Crystal & Space group & Method & Result \\
\hline
Ga2LaZn2 & #139 & DFT (r2SCAN) & shear modulus 52.9 GPa; Young's modulus 130 GPa; Poisson ratio 0.23; density 6.97 g/cm³; hydrostatic bulk modulus 80.2 GPa; universal anisotropy index 0.40 \\
MgNiO2 & #141 & GW (G0W0@r2SCAN) & calculated least direct gap 4.57 eV; calculated band gap with spin-orbit coupling 4.39 eV; quasiparticle weight at valence top 0.67; quasiparticle weight at conduction bottom 0.67 \\
NbMoAl6 & P4/mmm & DFT (r2SCAN) & permittivity at 633 nm (ε1) 21; permittivity at 633 nm (ε2) 26 \\
Sc8Ti & #139 & DFT (r2SCAN) & reflectance (450 nm) 43 %; reflectance (550 nm) 47 %; reflectance (633 nm) 50 %; reflectance (650 nm) 51 % \\
CdCl6In2Sr & #99 & r2SCAN+rVV10 & field gradient Vzz (Sr) -1.95 ×10²¹ V/m²; field gradient's asymmetry (Sr) 0.00; quadrupole coupling size (Sr) 14.4 MHz; highest NQR line (Sr) 2.40 MHz; field gradient Vzz (Cd) -0.79 ×10²¹ V/m²; field gradient's asymmetry (Cd) 0.00 \\
NaO5PaTi & #15 & DFT (r2SCAN) & electron density of states mass 24 m_e; effective density of conduction states at 300 K 2.9e+21 per cm³; distance to the next conduction band 0.00 eV; hole mass 2.4 m_e; hole density of states mass 6.1 m_e; effective density of valence states at 300 K 3.8e+20 per cm³ \\
AuMnZn2 & #119 & DFT (r2SCAN) & net moment 1.01 μB per atom \\
MgHfIrPt & F-43m & DFT (r2SCAN) & colour CIELAB (L*) 71; colour CIELAB (a*) 15; colour CIELAB (b*) 11; colour CIELAB (C*) 18 \\